Computed values

According to r²SCAN, a neutral Co antisite on the B site (site 2 of 8) in Co7NiB8 [Pm, #6] (32 atoms/cell) has a density of states within about 0.4 eV of the Fermi energy of 0.398 states/eV per atom, a spin polarization near the Fermi level of -18.87 %, a cell spin magnetic moment of 2.755 Bohr magnetons and a maximum local spin moment of 1.331 Bohr magnetons.
According to PBEsol, Ti4Ta3MoC6 [P1, #1] has a density of states within about 0.4 eV of the Fermi energy of 0.382 states/eV per atom and an energy of mixing ΔE_mix (reference states: Ti2Ta2C3 and Ti2Mo2C3, both in space group C2/m) of 1.520 meV per atom.